First-principles data

PBEsol run on silica [P1, No. 1], -2% (001) biaxial strain (remark: doubtful) finished: directional harmonic mean hole mass ⟨1/m_h*⟩⁻¹ = 5.774 m_e
r2SCAN run on Mg4GeSiO8 [F-43m] finished: directional harmonic mean hole mass ⟨1/m_h*⟩⁻¹ = 2.157 m_e, VRH shear modulus G = 117.5 GPa, Young's modulus E in the Hill approximation = 290.4 GPa, C11 = 317.2 GPa, C12 = 116.5 GPa
PBEsol run on CuGaW2O8 [C2/c] finished: directional harmonic mean hole mass ⟨1/m_h*⟩⁻¹ = 1.984 m_e
BLYP run on Ba₂PbHf₃O₉ [P4/mmm, No. 123], at p = 5 GPa (remark: doubtful) finished: directional harmonic mean hole mass ⟨1/m_h*⟩⁻¹ = 1.633 m_e
PBEsol run on CdZnSi₂O₆ [R3, No. 146] (remark: doubtful) finished: directional harmonic mean hole mass ⟨1/m_h*⟩⁻¹ = 2.074 m_e
LDA run on Al8P7N [R3m] finished: directional harmonic mean hole mass ⟨1/m_h*⟩⁻¹ = 0.410 m_e
GLLB-SC run on As₄Se₃S₃, sheet, +2% uniaxial strain along the shortest lattice vector finished: directional harmonic mean hole mass ⟨1/m_h*⟩⁻¹ = 0.599 m_e
GFN1-xTB (tight binding) run on platinum disulfide, sheet (remark: doubtful) finished: directional harmonic mean hole mass ⟨1/m_h*⟩⁻¹ = 1.486 m_e
BLYP+D3(BJ) run on GaAlO₃ [Cm, No. 8], +3% (100) biaxial strain finished: directional harmonic mean hole mass ⟨1/m_h*⟩⁻¹ = 3.617 m_e
PBE run on InGa₂N₃ [P6₃mc, No. 186] finished: directional harmonic mean hole mass ⟨1/m_h*⟩⁻¹ = 0.230 m_e
PBEsol run on Pb2HfZrO6 [I4mm], -2% biaxial strain in the (110) plane finished: directional harmonic mean hole mass ⟨1/m_h*⟩⁻¹ = 0.509 m_e, elastic strain energy = 11.66 meV/atom, average in-plane normal stress (+ tensile, − compressive) = -6.630 GPa
rev-vdW-DF2 run on Ge₃SiO₈ [C2/m, No. 12], uniaxial [001] strain of -0.8% finished: directional harmonic mean hole mass ⟨1/m_h*⟩⁻¹ = 1.316 m_e
PBE run on GeSi₂O₆ [C2, No. 5], (001) biaxial strain, ε_∥ = +2.4%, ε_⊥ = 0 (remark: doubtful) finished: directional harmonic mean hole mass ⟨1/m_h*⟩⁻¹ = 3.785 m_e
MS2 run on CsBr [Pm-3m], on the lattice of CsI (remark: doubtful) finished: directional harmonic mean hole mass ⟨1/m_h*⟩⁻¹ = 1.870 m_e
PBEsol run on HfZrSeS₃O₂, sheet, biaxial strain ε_∥ = +2% finished: directional harmonic mean hole mass ⟨1/m_h*⟩⁻¹ = 0.399 m_e, elastic strain energy = 7.002 meV/atom, mean normal membrane stress (tension positive) = 2.486 N/m
PBEsol run on gallium vanadate [Pmc2₁, No. 26] finished: directional harmonic mean hole mass ⟨1/m_h*⟩⁻¹ = 2.569 m_e